First-principles data

H3CO–Si(NH)–O–Si(NH)–CN dimers at +1.5% strain; DFT (PBE); destabilization energy from strain and crowding 1.45 eV per dimer; IE 5.46 eV
F–Si–O–Si–H dimers at +1% strain; DFT (PBE); destabilization energy from strain and crowding -0.01 eV per dimer; IE 5.55 eV
H-Si(NH)-Si-CH$_3$ dimer (applied strain: +0.5%); DFT (PBE); destabilization energy from strain and crowding 1.24 eV per dimer; IE 3.96 eV
+2% strained Cl-Si(NH)-O-Si-CN dimer; DFT (PBE); destabilization energy from strain and crowding 0.93 eV per dimer
H–Si–NH–Si–OH dimer at ε = −1%; DFT (PBE); destabilization energy from strain and crowding 0.00 eV per dimer; IE 3.89 eV
−1%-strained HS–Si–Si–OCH$_3$ dimer configuration; DFT (PBE); destabilization energy from strain and crowding 0.08 eV per dimer; IE 4.20 eV
H$_3$C–Si(O)–Si–OCH$_3$ surface dimer under +1% strain; DFT (PBE); destabilization energy from strain and crowding 1.14 eV per dimer; IE 4.13 eV
NC–Si–O–Si–Br dimers at +0.5% strain; DFT (PBE); destabilization energy from strain and crowding 0.61 eV per dimer; IE 7.03 eV